Simulation summary

Formula & Space group & Functional & Remark & Energy of formation [eV per atom] \\
\hline
Ge1 Si3 Ti3 Zr1 & Pm & revTPSS & doubtful: it includes the strain energy of another functional's geometry & -0.88 \\
FePd3Ni4 & I4/mmm & RPA@PBEsol & doubtful: it includes the strain energy of another functional's geometry & -0.06 \\